DFT results

formula  space group  functional  result  measured
Ba2FeGe2O7  P-421m  DFT (r2SCAN)  mass density 4.92 g/cm³; energy relative to competing phases 16 meV/atom; cohesive energy of the solid 5.34 eV/atom  -
Zr₆Rh₇Ga₁₆  No. 225  DFT (PBEsol)  mass density 8.63 g/cm³; energy relative to competing phases 34 meV/atom; electronic DOS g(E_F) 0.65 per eV per atom  -
AuGeAs  No. 5  r2SCAN+rVV10  mass density 8.95 g/cm³; energy relative to competing phases 36 meV/atom; cohesive energy of the solid 3.72 eV/atom  -
NiAs-type ScTe  P63/mmc  r2SCAN+rVV10  mass density 5.64 g/cm³; energy relative to competing phases -15 meV/atom; cohesive energy of the solid 4.70 eV/atom; electronic DOS g(E_F) 0.68 per eV per atom  density = 5.65 g/cm³ (hexagonal, 298 K)
BiSc₆Se₄  No. 63  r2SCAN+rVV10  mass density 5.59 g/cm³; energy relative to competing phases 45 meV/atom; cohesive energy of the solid 5.01 eV/atom; electronic DOS g(E_F) 0.69 per eV per atom  -
NbGeSb  No. 129  DFT (r2SCAN)  mass density 8.31 g/cm³; energy relative to competing phases -47 meV/atom; cohesive energy of the solid 4.66 eV/atom; electronic DOS g(E_F) 0.23 per eV per atom  -
HfGa₂  No. 141  DFT (r2SCAN)  mass density 10.24 g/cm³; cohesive energy of the solid 4.51 eV/atom; electronic DOS g(E_F) 0.293 per eV per atom  -
Er₄P₃I  No. 194  DFT (r2SCAN)  mass density 7.80 g/cm³; energy relative to competing phases 48 meV/atom; electronic DOS g(E_F) 0.49 per eV per atom  -
Sc₂₃WSe₂₄S₂₄  No. 1  DFT (r2SCAN)  mass density 4.22 g/cm³; energy relative to competing phases 100 meV/atom; cohesive energy of the solid 4.85 eV/atom; electronic DOS g(E_F) 0.00 per eV per atom  -
AsSe₂  No. 5  r2SCAN+D4  mass density 4.75 g/cm³; energy relative to competing phases 13 meV/atom  -
SrTmF₅  No. 15  DFT (r2SCAN)  mass density 6.34 g/cm³; energy relative to competing phases 9 meV/atom  -
CsLuHgTe3  Cmcm  r2SCAN+rVV10  mass density 6.88 g/cm³; energy relative to competing phases -19 meV/atom; cohesive energy of the solid 3.40 eV/atom  -
MgIr₂B₂  No. 70  DFT (r2SCAN)  mass density 10.44 g/cm³; energy relative to competing phases -11 meV/atom; cohesive energy of the solid 6.16 eV/atom; electronic DOS g(E_F) 0.08 per eV per atom  -
yttrium oxytungstate (Y₂WO₆)  No. 19  DFT (r2SCAN)  mass density 6.51 g/cm³; energy relative to competing phases 25 meV/atom; cohesive energy of the solid 6.99 eV/atom  Y2WO6 (P21/m): density = 6630 kg/m³
Zr₃P  No. 86  DFT (r2SCAN)  mass density 6.41 g/cm³; energy relative to competing phases -49 meV/atom; cohesive energy of the solid 6.06 eV/atom; electronic DOS g(E_F) 0.72 per eV per atom  -
Mg₄Al₃Cr₄SbS₁₆  No. 10  hybrid DFT (HSE06)  mass density 3.12 g/cm³; energy relative to competing phases 33 meV/atom  -
Y₂Zn₅Si  No. 11  r2SCAN+rVV10  mass density 6.10 g/cm³; energy relative to competing phases 58 meV/atom; cohesive energy of the solid 3.20 eV/atom; electronic DOS g(E_F) 0.36 per eV per atom  -
DyNi2Si2  I4/mmm  DFT (r2SCAN)  mass density 7.59 g/cm³; energy relative to competing phases -59 meV/atom; electronic DOS g(E_F) 0.59 per eV per atom  -
LiPd2Sb2  C2/m  DFT (r2SCAN)  mass density 7.86 g/cm³; energy relative to competing phases 34 meV/atom; cohesive energy of the solid 3.48 eV/atom; electronic DOS g(E_F) 0.27 per eV per atom  -
Zr₄TaAl₃  No. 140  DFT (PBEsol)  mass density 6.74 g/cm³; energy relative to competing phases 52 meV/atom; electronic DOS g(E_F) 1.10 per eV per atom  -
GdY₃Te₄I₄  No. 35  DFT (r2SCAN)  mass density 4.93 g/cm³; energy relative to competing phases 1 meV/atom; cohesive energy of the solid 4.21 eV/atom  -
Mg2RhIn5  P4/mmm  DFT (r2SCAN)  mass density 6.84 g/cm³; energy relative to competing phases 111 meV/atom; cohesive energy of the solid 2.77 eV/atom; electronic DOS g(E_F) 0.43 per eV per atom  -
Al5Sb3Te3  Pmm2  DFT (r2SCAN)  mass density 4.29 g/cm³; energy relative to competing phases 11 meV/atom; cohesive energy of the solid 3.34 eV/atom  -
Th₂GeI₂  No. 166  rVV10  mass density 7.38 g/cm³; energy relative to competing phases -92 meV/atom; electronic DOS g(E_F) 0.43 per eV per atom  -